DFT results

EuNb₈O₁₄ (#55) was studied in HSE06, where its calculated energy band gap equals 0.89 eV.